Calculated properties

HISS run on Ga4SbAs3 in Cm finished: computed band gap = 0.8 eV [experiment: GaAs0.75Sb0.25 (alloy, F-43m): band gap = 1.08 eV (film, 300 K, photoemission)]
r²SCAN run on MgZnGaPN4 in Pc finished: computed band gap = 2.9 eV
PBEsol+DMFT run on Ti3AlC in R-3m finished: computed band gap = 0.0 eV
HSE run on Sr2CuO2ClBr in I4mm, (100) surface plane, 3.9 Å thick film finished: computed band gap = 0.0 eV
r²SCAN+D3(BJ) run on ZrP2O6F2 in P-3m1, two-dimensional crystal, 1 layer thick finished: computed band gap = 4.9 eV
HSE run on FrAsH in C2/m, (010) surface plane, 11.5 Å thick film finished: computed band gap = 0.6 eV
SCAN+rVV10 run on MgPbSnS3 in P3m1, (11-20) surface plane, 4.0 Å thick film finished: computed band gap = 2.6 eV
r²SCAN run on FeCo4Ni in P3m1 finished: computed band gap = 0.0 eV
rev-vdW-DF2 run on Hf3TiS6Se2 in Cm, two-dimensional crystal, 1 layer thick finished: computed band gap = 0.5 eV
r²SCAN run on MgNiSn2 in Cmmm, (100) surface plane, 11.5 Å thick film finished: computed band gap = 0.0 eV
HSE run on LaTaN2O in Pbcm, (010) surface, 5.6 Å film finished: computed band gap = 3.2 eV [experiment: bulk LaTaN2O (perovskite): optical gap = 2.0 eV (powder, from absorption onset wavelength, diffuse reflectance)]
GGA-PBEsol run on TiNb4Ge3 in I4/mcm, (100) surface plane, 10.1 Å thick film finished: computed band gap = 0.0 eV